crystal, space group, system, experiment, method, remark, result
ordered Hg0.25Cd0.75Te, P-43m, -, -, DD-RSH-CAM with spin-orbit coupling, -, "computed DD-RSH-CAM direct–fundamental gap difference E_g,dir − E_g 0.00 eV"
ordered Mg0.75Cd0.25, P63/mmc, H in an interstitial position, -, r2SCAN meta-GGA, -, binding energy (BE) of one additional H atom -0.22 eV; change in cell volume induced by one extra hydrogen atom 0.0 Å3; change in total magnetic moment of the cell on adding one H atom 0.00 μB
V2Ba3O7, I4/mmm, -, -, HSE06 hybrid DFT, -, computed E_gap 1.16 eV
K2SnSe3, P-1, -, -, HSE06+D3, -, computed E_gap 2.67 eV
monoclinic MoGd2O6, -, -, -, r2SCAN meta-GGA, -, cell volume per atom 13.2 Å³/atom
Mo7W24Sc, Fm-3m, (110) surface plane, -, r2SCAN meta-GGA, -, surface energy 3.31 J m-2
V3Nb2Ti3Li4O16, Cm, -, -, r2SCAN meta-GGA, -, bulk modulus B 139 GPa
Ba6SrZr(BO3)6, R-3, -, -, r2SCAN meta-GGA, -, cell volume per atom 14.6 Å³/atom
Sm2Ta3O8S2, Pnnm, -, -, r2SCAN meta-GGA, 4f moments left out, magnetic moment per atom 0.00 μB/atom
HfTi5C4, C2/m, -, -, r2SCAN meta-GGA, -, shear modulus 115 GPa; modulus of elasticity 285 GPa
C14 Mg2Sr, -, (10-12) surface plane, -, r2SCAN meta-GGA, -, workfunction 2.74 eV
Zn8Cu4Sr, I4/mmm, H in an interstitial position, -, r2SCAN meta-GGA, -, binding energy (BE) of one additional H atom -0.17 eV; change in cell volume induced by one extra hydrogen atom 2.1 Å3; change in total magnetic moment of the cell on adding one H atom 0.00 μB
Ni5Hf3, Cmcm, "(111) surface plane, without spin polarization", -, r2SCAN meta-GGA, -, surface energy 2.08 J m-2
Cu2BaGeS4, I-42m, -, "Cu2BaGeS4 (trigonal): density 4.432 g/cm³ (single crystal, calculated from X-ray cell)", r2SCAN meta-GGA, -, mass density 4.50 g/cm³; atomisation energy per atom 4.10 eV per atom
ScGe3, Cmcm, -, -, DFT-LDA, -, heat of formation -0.50 eV per atom
BaGaBi2, I4/mmm, (116) surface, -, r²SCAN+rVV10, -, surface energy 0.51 J m-2
HfTeO5, Cc, -, -, "r²SCAN, without spin-orbit coupling, over all directions", -, m_e* 0.63 m_e
BiSc2Se, P63/mmc, -, -, r2SCAN meta-GGA, -, mean surface energy of the equilibrium morphology 0.78 J m-2; Wulff area fraction of the main facet family 41 %; flatness of the equilibrium crystal shape 1; crystal elongation from the Wulff construction 1.2; particle sphericity from the Wulff construction 0.94; formation energy of a 5-nanometer particle -1.167 eV per atom
Sn2TiO6, P42/mnm, -, -, an optimally tuned hybrid with spin-orbit coupling, -, computed E_gap 4.01 eV
Pb2Cs2Te3, C2/c, -, -, r²SCAN+rVV10, -, heat of formation -0.84 eV per atom
InAgGeS4, I-4, -, -, r²SCAN+rVV10, -, mass density 4.40 g/cm³; energy relative to competing phases -5 meV/atom; atomisation energy per atom 3.67 eV per atom
Sc9Tl3C2, P-3m1, -, -, r²SCAN+rVV10, -, heat of formation -0.64 eV per atom
Sc2Fe3Nd3O12, Ia-3d, -, -, r²SCAN+U, 4f levels left out, computed E_gap 2.91 eV
CuNi2Li5N3, Amm2, -, -, r2SCAN meta-GGA, -, maximum atomic magnetic moment μ_max 0.45 μB; saturation magnetisation μ_0M_s 0.02 T; absolute spin polarisation at the Fermi level 12 %; E(lowest non-FM order) − E(FM) -7 meV per magnetic atom
AlGaMgSe4, I-4, -, -, HSE06 hybrid DFT, -, computed E_gap 3.18 eV
Bi5Rh3Ce2, Cmc21, -, -, r2SCAN meta-GGA, the magnetic order is undecided, maximum atomic magnetic moment μ_max 1.07 μB; saturation magnetisation μ_0M_s 0.01 T; absolute spin polarisation at the Fermi level 29 %
baddeleyite-type TaON, -, -, -, DD-r²SCANH with spin-orbit coupling, -, DD-r2SCANH minimum direct gap minus fundamental gap 0.22 eV
SnNbNi2, Fm-3m, -, -, r2SCAN meta-GGA, -, shear modulus 49 GPa; modulus of elasticity 134 GPa
rhombohedral ZnIn2S4, R3m, -, "band gap 2.86 eV (300 K, direct, allowed, optical)", G0W0 with spin-orbit coupling, -, computed E_gap 1.35 eV
AgSr2Ge2, C2/m, (20-1) surface plane, -, RPBE, -, E_ads(N) from RPBE 0.12 eV
Zr2YN3, I4/mmm, (110) surface plane, -, r2SCAN meta-GGA, "on (110), C next to Zr, H to N", r2SCAN dissociative adsorption energy of CH4 (adjacent fragments) 0.42 eV
pyrochlore Ru2In2O7, -, (110) surface plane, -, r2SCAN meta-GGA, -, surface energy 1.49 J m-2